We ran r2SCAN on HSE06 geometries on the Fe_Ga-S_N associate in wurtzite gallium nitride (P6_3mc, hexagonal) (charge +1, spin 5/2, about C3v symmetry, nucleus: Ga with 4 N at 1.94 to 1.98 Å, 4.77 Å from the atom with the most spin) (remark: the isotropic part lacks core polarization; in a test radical the isotropic part was over 25% off the all-electron value) and found that its gallium-69 contact hyperfine constant is 4.37 MHz and its ⁶⁹Ga anisotropic hyperfine parameter b (A∥ = a + 2b) is 0.70 MHz.